Calculated properties

CsRb5Bi2 (P3m1) / HSE06 / computed minimum direct band gap 0.46 eV / bandgap calculated with spin–orbit coupling (SOC) 0.00 eV
orthorhombic PbSn3Te4 (Cmmm, #65) / r²SCAN+rVV10 / electric field gradient V_zz at Pb 0.59 ×10²¹ V/m² / η_Q(Pb) 0.28